First-principles data

Within HISS + transition-state theory with a kT/h prefactor, an O vacancy in the interfacial region between Al2O3 and the As-terminated GaAs(001) substrate (2.5 Å into the amorphous Al2O3 from interface 1, the upper As-terminated (001) face of GaAs against Al2O3, total charge +1, reaction: H in the O vacancy → the vacancy + H on a nearby anion) (remark: one path at one site in one model; not checked against measurements) is found to have a log10 of the zero-point-corrected forward rate per second (at 125 °C) of -15.6 and a log10 of the zero-point-corrected forward rate per second (at 400 °C) of -3.7.
the reaction Rh(hfac)(CO)2* → Rh(CO)2* + hfac* on Rh(111) precovered with 23.5 B per nm² (1.57 nm² cell, hfac: hexafluoroacetylacetonate) was studied in r2SCAN+rVV10//rev-vdW-DF2 (remark: the same calculation in rev-vdW-DF2 missed its lab check on clean surfaces' barriers; the layer has a lower arrangement that the search missed; the saddle has no imaginary mode on a rigid slab; the surface itself rearranges; the search may have missed a lower arrangement of the layer; DFT didn't follow the whole path; an earlier saddle may be higher; the slab's lower magnetic state isn't used), where its energy of the transition state relative to the gas-phase reactant equals -3.24 eV and its energy of the transition state less that on the clean surface, both relative to the gas equals 0.13 eV.
the surface step SiH3Cl* → SiH2Cl* + H* on the Ni termination of δ-Ni2Si(100) (cell axes b < a < c) covered beforehand with 2.9 PF3 per nm² (1.05 nm² cell) was studied in optB88-vdW//rev-vdW-DF2 (remark: the same calculation in rev-vdW-DF2 missed its lab check on clean surfaces' barriers), where its energy of the transition state relative to the gas-phase reactant equals -1.57 eV and its energy of the transition state less that on the clean surface, both relative to the gas equals 0.08 eV.
Ti:Hf0.5Zr0.5O2 in the antipolar Pbca phase, 12.5 cation% Ti (clamped to the polar phase's (111) plane at +2% biaxial strain, in its own lowest orientation, one quasi-random Hf14Zr14Ti4O64 cell) was studied in r2SCAN+rVV10, where its mean Bader charge of Ti equals 2.35 e, its mean Bader charge of Hf equals 2.73 e, its mean Bader charge of Zr equals 2.69 e and its mean Bader charge of O equals -1.33 e.